According to r²SCAN, Zr on the Hf site in L21 HfNi2Al (on 1 of 8 sublattice sites) has a substitution energy of 0.10 eV.
At the GGA-PBEsol level, Ag2 Ca2 La1 Te6 Y1 in C2/m, No. 12 shows a bulk modulus B0 of 40 GPa.
At the r²SCAN level, the (111) surface of Ga1 Rh3 in Pm-3m, No. 221 (8.8 Å thick) shows a computed bandgap energy of 0.00 eV.
According to r²SCAN, Na on the Sn site in lanthanum stannate pyrochlore (on 1 of 8 sublattice sites) has a substitution energy of 7.49 eV.
At the MACE-MPA-0 (machine-learned potential) level, Ba1 In1 Mg1 Sr1 in F-43m, No. 216 shows a bulk modulus B0 of 25 GPa.
According to LDA, Pb substituting for P (site 5 of 7) in Ag3P11 in Cm (1 in 22) has a substitution energy of 1.03 eV.
According to r2SCAN0, Ra on the K site (site 2 of 2) in Cl6 K2 Na1 Sb1 in R3, No. 146 (on 1 of 8 sublattice sites) has a computed widest band gap in the vicinity of the Fermi level of 3.709 eV, a cell spin magnetic moment of 1 Bohr magnetons and a maximum local spin moment of 0.132 Bohr magnetons.
At the r2SCAN+rVV10 level, a two-dimensional structure of Ca1 S5 Sn2 in Pmmn, No. 59 (3-layer-thick film) shows a mh* (harmonic average over directions) of 0.719 m_0.
At the GGA-PBEsol level, Nb5 Ru6 Ta1 in Immm, No. 71 shows a V/N of 15.5 Å³ per atom.
At the HSE06 level, the (100) surface of Be1 Se4 Zn3 in I-42m, No. 121 (5.5 Å thick) shows an average nearest-neighbor distance of 2.224 Å, a geometric slab thickness excluding atomic radii of 6.011 Å and a closest atom–atom distance of 2.118 Å.
According to PET-MAD-S 1.6 (machine-learned potential), Ga2 Ru8 Ta1 Zr5 in P2/m, No. 10 has a Voigt–Reuss–Hill shear modulus of 93.50 GPa, a polycrystalline Young's modulus (Hill) of 238.4 GPa, a maximum zone-centre vibrational frequency of the computational cell of 268.4 cm⁻¹, a ν_VRH of 0.275, a longitudinal wave speed cL in a polycrystal of 5.440 km s⁻¹ and a S-wave velocity of the polycrystalline material of 3.032 km s⁻¹.
According to GGA-PBEsol, Mn1 Se1 Sn4 Te4 in I4, No. 79 has an E_f of -0.24 eV per atom.
According to GGA-PBEsol, a neutral O interstitial defect in Ag1 Al6 Cu1 in Fm-3m, No. 225 (32-atom supercell, elemental reference states) has a defect formation enthalpy ΔHf of -3.49 eV.
According to PET-OMat-S (machine-learned potential), Li on the Co site in γ′-TaCo3 (on 1 of 24 sublattice sites) has a substitution energy of 1.05 eV.
At the BEEF-vdW level, the (11-20) surface of Ba5 Sr2 in R-3m, No. 166 (6.8 Å thick) (remark: doubtful: it includes the strain energy of another functional's geometry) shows a specific surface energy of 0.34 J/m2.
According to HSE06, In1 S2 Se1 Y4 in I-4m2, No. 119 has a bulk modulus B0 of 76 GPa.